Crystal; Symmetry; Functional; Excess of the least direct gap over the band gap by HSE06 with spin-orbit coupling [eV]; Narrowing of HSE06's band gap by spin-orbit coupling [eV]
PdGeSe; Pca21; HSE06 with spin-orbit coupling; 0.52; 0.03